Calculated properties

Calculations on SiI* → I* + Si* on Ni/Si-terminated NiSi(111) with RPBE//rev-vdW-DF2 (remark: not checked against measurements) yield a reaction energy relative to isolated adsorbed species, without coadsorbate interactions of -0.31 eV.
Calculations on the reaction SnH4(g) → SnH3* + H* (dissociative adsorption) at neighbouring atoms of two dimers in one row (bare Ge and bare Ge) on clean Si(001)-2×1 (2.36 nm² cell) with HSE06-D3(BJ)//r2SCAN+rVV10 (remark: not checked against measurements; a state with two lone dangling bonds may have a lower, spin-polarized form) yield an E_rxn (product vs. separated reactants) of -1.95 eV.
With optB88-vdW//rev-vdW-DF2, we obtain for Mo(PF3)4* → Mo(PF3)3* + PF3* on Si-terminated tetragonal MoSi2(112) (remark: this method puts whole depositions too far uphill; the surface itself rearranges) a reaction energy relative to isolated adsorbed species, without coadsorbate interactions of -0.41 eV.
Calculations on the c-C5* → CCCCC* step on the Ru (0001) facet (ring-C5: a ring of bare carbon atoms) with RPBE//rev-vdW-DF2 (remark: not checked against measurements) yield a reaction energy relative to isolated adsorbed species, without coadsorbate interactions of -1.51 eV.
Calculations on the reaction Mo(NH3)Cl* → MoCl* + NH3* on Mo/N-terminated β-Mo2N(001) with optB88-vdW//rev-vdW-DF2 (remark: this method puts whole depositions too far uphill; the program warned about an electronic state) yield a reaction energy relative to isolated adsorbed species, without coadsorbate interactions of -0.12 eV.
With optB88-vdW//rev-vdW-DF2, we obtain for decomposition of adsorbed CH2C(O)CHCHCHCHCH to adsorbed CH2C(O)CHCHCH and adsorbed C2H2 on the Mo(110) surface (remark: not checked against measurements) a reaction energy relative to isolated adsorbed species, without coadsorbate interactions of -0.88 eV.
With r2SCAN+rVV10, we obtain for the reaction Ge-H* + SiMe3(NMe2) → Ge-SiMe3* + HNMe2 (SiMe3(NMe2) = (dimethylamino)trimethylsilane) on germanium (100) surface, 2×1 dimer reconstruction, with one hydrogen atom on each dimer atom (cell footprint 1.28 nm²) (remark: not checked against measurements) a reaction energy with the products still adsorbed, referenced to the separated reactants of -0.41 eV, a reaction energy between isolated reactants and isolated products of -0.09 eV and an energy required to desorb the gaseous product of 0.31 eV.
Calculations on the reaction F* + aniline → NHPh* + HF on amorphous SiO2 slab terminated by 4.1 F per nm² (cell footprint 1.45 nm²) with HSE06-D3(BJ)//r2SCAN+rVV10 (remark: not checked against measurements; one patch of a glass that a learned potential made; the slab has a lower form) yield a reaction energy with the products still adsorbed, referenced to the separated reactants of 0.30 eV, a reaction energy between isolated reactants and isolated products of 0.61 eV, a reaction energy from the separated reactants to the separated products, with the surface annealed of 0.43 eV and an energy required to desorb the gaseous product of 0.31 eV.
Calculations on *CH3CH → *CH3 + *CH on the Si-terminated (111) facet of CoSi2 with optB88-vdW//rev-vdW-DF2 (remark: not checked against measurements) yield a reaction energy relative to isolated adsorbed species, without coadsorbate interactions of 0.66 eV.
Calculations on the reaction O-H* + MoO2Cl2 → O-MoO2Cl* + HCl at a full inhibitor layer of bis(dimethylamino)dimethylsilane (bound by SiMe2(NMe2)2 + H* → SiC4H12N* + C2H7N; 2.3 per nm²), less one molecule per cell, on hydroxylated monoclinic ZrO2 (-111) surface with a bridging OH density of 4.5 nm⁻² (cell footprint 1.33 nm²) with r2SCAN+rVV10 (remark: not checked against measurements) yield a reaction energy with the products still adsorbed, referenced to the separated reactants of -2.49 eV and a reaction energy between isolated reactants and isolated products of -2.07 eV.
Calculations on the reaction W((CH3)3CN)(N(CH3)2)* → W((CH3)3CN)* + N(CH3)2* on W(110) with optB88-vdW//rev-vdW-DF2 (remark: this method puts whole depositions too far uphill; a bond is so stretched that an adsorbate may be little more than its pieces; a ligand is bound by another atom than usual) yield a reaction energy relative to isolated adsorbed species, without coadsorbate interactions of 0.29 eV.
With rev-vdW-DF2//r2SCAN+rVV10, we obtain for the reaction H2 → H* + H* on bare Ir(111) (1.02 nm² cell) (remark: not checked against measurements) a reaction energy with the products still adsorbed, referenced to the separated reactants of -0.72 eV.
Calculations on dissociation of adsorbed MoO2Cl into MoOCl* and O* on Si-terminated Mo5Si3(110) with RPBE//rev-vdW-DF2 (remark: this method puts whole depositions too far uphill) yield a reaction energy relative to isolated adsorbed species, without coadsorbate interactions of -0.32 eV.
With HSE06-D3(BJ)//r2SCAN+rVV10, we obtain for the reaction O-H* + Hf(NMe2)4 → O-Hf(NMe2)3* + HNMe2 (Hf(NMe2)4 = tetrakis(dimethylamido)hafnium) at a full inhibitor layer of trimethoxy(propyl)silane (bound by Si(nPr)(OMe)3 + H* → SiC5H13O2* + CH4O; 2.0 per nm²) on amorphous WO3 with 4.1 OH per nm² (a model of tungsten's native oxide) (1.46 nm² cell) (remark: not checked against measurements; its electronic state is in doubt; one patch of a glass that a learned potential made) a reaction energy between isolated reactants and isolated products of -0.86 eV.
With optB88-vdW//rev-vdW-DF2, we obtain for the reaction Ti(cyclo[CCHCHCHCHCH])* → Ti* + cyclo[CCHCHCHCHCH]* on Al-terminated Al3Ti(110) (remark: this method puts whole depositions too far uphill) a reaction energy relative to isolated adsorbed species, without coadsorbate interactions of 1.47 eV.
With rev-vdW-DF2, we obtain for SiClF2* → SiClF* + F* on the Si-terminated tetragonal WSi2(112) surface (remark: not checked against measurements) a reaction energy relative to isolated adsorbed species, without coadsorbate interactions of -0.17 eV.